Simulation summary

r2SCAN+rVV10 predicts that the etch step Br2(g) → Br (on 1 O) + Br (on 2 Zr), with the surface's O-Zr and Zr-O formed, and O-Zr and Zr-O parted (Br2 breaking its Br-Br bond) on bare monoclinic ZrO2(001) (1.07 nm² cell) (remark: the saddle covers only a later part of the step; the saddle may be that of another motion; the surface is metastable, as it has a lower form) has a Br···Br separation in the transition state, a bond that is broken of 3.36 Å and a lower bound on the barrier's imaginary frequency along the reaction coordinate at the transition state of 69 cm⁻¹.